amorphous Si3N4 with 4.3×10¹⁴ cm⁻² NH2 and 4.3×10¹⁴ cm⁻² NH, reaction [C2H2N3]* + Mo(CO)6 → [C2H2N3]Mo(CO)5* + CO at a full inhibitor layer of 1,2,4-triazole (bound by triazole + NH2* → C2H2N3* + NH3; 3.4 per nm²), A = 1.16 nm², P = 10 Pa
functional: transition-state theory on r2SCAN+rVV10
remark: not checked against measurements; its edge-sharing tetrahedra may be unusually reactive; one patch of a glass that a learned potential made; the slab has a lower form; with estimated vibrations
log10(net TOF / s⁻¹) at 150 °C, without competing reactions: -7.9
log10(net TOF / s⁻¹) at 250 °C, without competing reactions: -6.3
log10(net TOF / s⁻¹) at 350 °C, without competing reactions: -5.2

diamond cubic Si, In-vacancy complex, charge 0, spin 1/2, about C2h symmetry, nucleus: Si with 3 Si at 2.34 to 2.39 Å and 1 In at 2.86 Å, 3.81 Å from the atom with the most spin, mean of 4 alike
functional: DD-PBE0 on HSE06 geometries
remark: sensitive to the k-mesh; rough, as it's sensitive to the k-mesh; the isotropic part lacks core polarization
²⁹Si isotropic hf coupling (A_xx + A_yy + A_zz)/3: -40.2 MHz
A_dip(²⁹Si) (A∥ = A_iso + 2A_dip): -5.86 MHz

Hf0.5Zr0.5O2 with the monoclinic P21/c structure, Y acceptors on 6.25% of the cation sublattice, O-site vacancies (1.56%) providing charge compensation, on a (001) polar-phase template at 0% epitaxial strain, in its own energetically favored orientation, one Hf15Zr15Y2O63 quasirandom configuration
functional: r2SCAN+rVV10
density: 7.795 g/cm^3
effective polar phonon wavenumber: 347 cm⁻¹

zinc-blende AlP, Al-site Na, charge state -2
functional: r2SCAN + T-matrix
remark: not checked against measurements; the defect's scattering is probably a little low; a weak resonance can come from the cell's size
frequency of resonant phonon scattering: 2.6 THz

CHF3 adsorbed on the clean Cu2O(111) surface, associative (non-dissociative) adsorption at 0.81 nm⁻²
functional: rev-vdW-DF2//r2SCAN+rVV10
remark: not checked against measurements; the surface is metastable, as it has a lower form
E_ad (negative values indicate attraction to the surface): -0.24 eV

HfCo6Ge6 (P6/mmm, #191), at the r2SCAN equilibrium geometry
functional: LAK + Boltzmann transport with a constant mean free path
remark: not checked against measurements
three-axis-averaged transverse orbital Δρ/ρ(0) at Bℓ = 100 T nm (ℓ the mean free path): 1.7 %
three-axis-averaged transverse orbital Δρ/ρ(0) at Bℓ = 1000 T nm (ℓ the mean free path): 45 %
longitudinal Lorentz-force magnetoresistance Δρ/ρ_0 (three-axis mean, B × mean free path = 100 T nm): 0.63 %
longitudinal Lorentz-force magnetoresistance Δρ/ρ_0 (three-axis mean, B × mean free path = 1000 T nm): 15 %

bare Rh(111), O atom (in O3Ru; bonded to Ru, and to Rh of the surface; one of 2 alike) of reacted RuO4 (split into O3Ru (on Rh) and O (on Rh)), coverage 1.01 per nm²
functional: r2SCAN on r2SCAN+rVV10 geometries
remark: other products may be lower
Q_Bader of O (ground state): -0.73 e
Q_Bader of O (final state, incl. core-hole charge): -0.57 e
Bader electrons gained by the adsorbate upon core-hole creation (overestimates the charge transfer): 0.89

[Ti(C2H3O2)(OH)3(H2O)](aq) + H2O ⇌ [TiO(C2H3O2)(OH)2(H2O)2]⁻(aq) + H⁺(aq), ligand, in any protonation state: acetate
functional: PBE0-D3(BJ)/SMD//B3LYP-D4 with 12 explicit outer waters
remark: the same calculation in ωB97M-V/SMD missed its lab check; the method's mean absolute error on like measurements is 2.2 log units
pK_a at 25 °C: 7.4

cleavage of the P(SiH3)2–SiH3 bond in gas-phase P(SiH3)3
functional: ωB97M-V//ωB97X-D3(BJ)
remark: not checked against measurements
BDE(0 K): 3.19 eV

wurtzite-type GaN with boron substituted on 25% of the cation sites, relaxed lattice parameters and positions (zero stress), one Ga36B12N48 SQS, no configurational averaging
functional: r2SCAN+rVV10
effective coordination number of Ga: 4.0
average bond distance of Ga to its bonded neighbors: 1.927 angstrom
effective coordination number of B: 3.8
average bond distance of B to its bonded neighbors: 1.625 angstrom
effective coordination number of N: 3.2
average bond distance of N to its bonded neighbors: 1.783 angstrom

a-HfO2 with a surface OH coverage of 6.7 per nm², reaction OH* + HCOOH → O2CH* + H2O, lateral cell area: 1.19 nm²
functional: r2SCAN+rVV10
remark: not checked against measurements; one patch of a glass that a learned potential made
reaction energy from the separated reactants to the adsorbed products: -1.61 eV
reaction energy including product desorption, relative to the separated reactants: -0.44 eV
desorption energy E_des of the gas-phase product: 1.18 eV

tetragonal (P42/nmc) ZrO2 with La on 12.5% of the cation sites and compensating vacancies on 3.12% of the O sites, with the dopants filling adjacent cation planes in turn, normal to the polar phase's a axis, fully relaxed Zr28La4O62 supercell
functional: r2SCAN+rVV10
remark: the tetragonal cell is distorted, and is tetragonal only on average
density: 6.093 g/cm^3

gas-phase dissociative ionization e⁻ + AlMe3(OH2) → AlMe2(OH2) + CH3⁺ + 2 e⁻
functional: PBE0-D3(BJ)//ωB97X-D3(BJ)
remark: not checked against measurements
thermochemical threshold at 0 K: 13.50 eV

amorphous Ga2O3, Ga atom (bonded to 4 O; 3.76 Å from the defect) at an O vacancy (charge 0; the missing O was bonded to 3 Ga; nearest metals Ga at 1.5 Å, Ga at 1.6 Å, Ga at 2.2 Å, Ga at 3.4 Å and Ga at 3.5 Å)
functional: r2SCAN meta-GGA
remark: not checked against measurements; a learned potential made the glass; with the core hole its sign may differ
Ga 1s XPS binding energy shift (initial-state approximation) referenced to the mean of all Ga sites in the defect-free film: 0.41 eV
initial-state ΔBE(Ga 1s) vs. the same atom without the defect: -0.17 eV

low-density amorphous InGaZnO4 (5.24 g/cm³), Zn atom (bonded to 4 O; 2.98 Å from the defect) at an O vacancy holding one H (charge +1; as H on metal; the missing O was bonded to 1 In, 1 Ga and 1 Zn; nearest metals Zn at 1.8 Å, In at 2.0 Å, Ga at 2.8 Å, Zn at 3.0 Å and Zn at 3.3 Å)
functional: LAK on r2SCAN geometries
remark: such values missed their lab check; a learned potential made the glass; the structure isn't a minimum in HSE06
⁶⁷Zn quadrupole coupling constant (C_Q): -18.9 MHz

O at the Σ5 symmetric tilt grain boundary with [001] tilt axis and (210) GB plane in bcc Mo, 0.89 nm² per solute atom
functional: DFT (PBEsol)
remark: the same calculation in r2SCAN missed its lab check
E_seg,min (from a bulk Mo interstitial site, negative if bound): -2.55 eV